{"formula": "GaAs (F-43m) with F on 6.25% of the As sites (1.4×10²¹ cm⁻³)", "case": "periodic neutral dopants on C2v sites, pristine r2SCAN cell, no SOC", "xc": "TASK on r2SCAN geometries", "remark": "not checked against measurements; the host is distorted throughout the cell", "height of the L valley above the bottom of the conduction band in the pure host [eV]": 0.340, "doping-induced change in the conduction valley offset EL − Ec [eV]": -0.055}
{"formula": "GaP (F-43m) with Mg replacing 1.56% of the Ga atoms (3.9×10²⁰ cm⁻³)", "case": "neutral dopants on a regular lattice, r2SCAN cell of the dopant-free crystal, SOC off", "xc": "r2SCAN", "remark": "not checked against measurements", "height of the L valley above the bottom of the conduction band in the pure host [eV]": 0.184, "doping-induced change in the conduction valley offset EL − Ec [eV]": -0.001, "height of the zone-center valley above the bottom of the conduction band in the pure host [eV]": 0.486, "Gamma-valley energy shift with respect to the CB edge due to doping [eV]": -0.006}
{"formula": "GaP (F-43m) at 6.25% Zn occupancy of the Ga site (1.5×10²¹ Zn atoms per cm³)", "case": "neutral dopants on a regular lattice, r2SCAN cell of the dopant-free crystal, SOC off", "xc": "HSE06 on r2SCAN geometries", "remark": "not checked against measurements", "height of the L valley above the bottom of the conduction band in the pure host [eV]": 0.238, "doping-induced change in the conduction valley offset EL − Ec [eV]": -0.012, "height of the zone-center valley above the bottom of the conduction band in the pure host [eV]": 0.505, "Gamma-valley energy shift with respect to the CB edge due to doping [eV]": -0.005}
{"formula": "GaSb (F-43m) at 6.25% Se occupancy of the Sb site (1.1×10²¹ Se atoms per cm³)", "case": "non-SOC calculation, ordered array of charge-neutral dopants, undoped r2SCAN+rVV10 cell parameters", "xc": "r2SCAN", "remark": "not checked against measurements", "height of the L valley above the bottom of the conduction band in the pure host [eV]": 0.195, "doping-induced change in the conduction valley offset EL − Ec [eV]": 0.236, "Ec(0.81 ΓX) − E_CBM in the undoped host [eV]": 0.559, "(EΔ − Ec)_doped − (EΔ − Ec)_undoped for the conduction valley at k = 0.81 ΓX [eV]": 0.266}
{"formula": "ZnTe (F-43m) with Ga on 3.12% of the Zn sites (5.6×10²⁰ cm⁻³)", "case": "periodic array of neutral dopants, at the undoped r2SCAN+rVV10 lattice, no spin-orbit coupling", "xc": "LAK on r2SCAN geometries", "remark": "not checked against measurements", "height of the L valley above the bottom of the conduction band in the pure host [eV]": 0.255}
{"formula": "GaAs (F-43m) at 6.25% Y occupancy of the Ga site (1.4×10²¹ Y atoms per cm³)", "case": "neutral dopants on a regular lattice, r2SCAN cell of the dopant-free crystal, SOC off", "xc": "HSE06 on r2SCAN geometries", "remark": "not checked against measurements", "height of the L valley above the bottom of the conduction band in the pure host [eV]": 0.414, "doping-induced change in the conduction valley offset EL − Ec [eV]": -0.070}
{"formula": "GaP (F-43m) with C replacing 3.12% of the Ga atoms (7.7×10²⁰ cm⁻³)", "case": "neutral dopants on a regular lattice, r2SCAN cell of the dopant-free crystal, SOC off", "xc": "LAK on r2SCAN geometries", "remark": "not checked against measurements", "height of the L valley above the bottom of the conduction band in the pure host [eV]": 0.230, "height of the zone-center valley above the bottom of the conduction band in the pure host [eV]": 0.665}
{"formula": "GaSb (F-43m) with O replacing 1.56% of the Sb atoms (2.7×10²⁰ cm⁻³)", "case": "periodic array of neutral dopants, undoped r2SCAN+rVV10 lattice, site symmetry 3m, no SOC", "xc": "r2SCAN", "remark": "not checked against measurements; another form is close in energy, and other methods may prefer it", "height of the L valley above the bottom of the conduction band in the pure host [eV]": 0.194, "Ec(0.81 ΓX) − E_CBM in the undoped host [eV]": 0.558}